1. SnSiO₄ (Pmma), with the lattice vectors of GeSiO₄: SCAN (remark: doubtful) hole mass (harmonic mean over directions) 1.201 m_e
2. SnMgSiGeN₄ (Cm), (001) biaxial strain, ε = +1%: r2SCAN (remark: doubtful) hole mass (harmonic mean over directions) 0.663 m_e
3. zinc-blende InP (F-43m), +1.5% uniaxial strain along [110], other dimensions held: r2SCAN hole mass (harmonic mean over directions) 0.157 m_e, energy relative to the unstrained cell 2.139 meV/atom, uniaxial stress, positive in tension 1.787 GPa; vs experimental value: unstrained InP (F-43m): hole mass = 0.64 m_e (weighted average)
4. thortveitite-type In2Ge2O7 (C2/m), at 12 GPa: PBE+D3 hole mass (harmonic mean over directions) 1.721 m_e
5. Sr4PtO6 (R-3c): BLYP (remark: doubtful) hole mass (harmonic mean over directions) 1.522 m_e
6. MgSnS₂ (P4mm): SCAN hole mass (harmonic mean over directions) 0.737 m_e
7. beta-Si₃N₄, (101̄0) biaxial strain, ε = +0.5%: GFN1-xTB (tight binding) hole mass (harmonic mean over directions) 1.666 m_e, energy relative to the unstrained cell 0.608 meV/atom, mean in-plane stress, positive in tension 1.712 GPa
8. ZnSiN2 (R3m): PBE+D3(BJ) hole mass (harmonic mean over directions) 0.575 m_e, shear modulus (Hill average) 91.85 GPa, Young's modulus (Hill average) 235.5 GPa, elastic constant C11 327.1 GPa, elastic constant C12 115.8 GPa
9. Al₄P₃As (Amm2): PBE hole mass (harmonic mean over directions) 0.327 m_e
10. Al₅P₃As₂ (R3m), (0001) biaxial strain, ε = +1.5%: PBE+D3(BJ) hole mass (harmonic mean over directions) 0.301 m_e
11. ScPb₂NbO₆ (Pmm2): PBEsol (remark: doubtful) hole mass (harmonic mean over directions) 0.543 m_e
12. zinc-blende CdTe (F-43m), +2.4% uniaxial strain along [110]: PBE hole mass (harmonic mean over directions) 0.143 m_e, energy relative to the unstrained cell 2.283 meV/atom, uniaxial stress, positive in tension 0.892 GPa; vs experimental value: unstrained CdTe (F-43m): hole mass = 0.63 m_e
13. Mg2ZnO3 (P-3m1): LDA hole mass (harmonic mean over directions) 1.068 m_e
14. PbSnSSe (Pm), -3% biaxial strain in (001), no Poisson relaxation: rev-vdW-DF2 hole mass (harmonic mean over directions) 0.354 m_e, energy relative to the unstrained cell 15.77 meV/atom, mean in-plane stress, positive in tension -3.303 GPa
15. Li2AuF5 (Cmcm): LDA (remark: doubtful: it relaxed to a cell whose proportions differ from the given one's by over 8%) hole mass (harmonic mean over directions) 8.751 m_e
16. rhombohedral perovskite KNbO₃: RPBE (remark: doubtful) hole mass (harmonic mean over directions) 1.739 m_e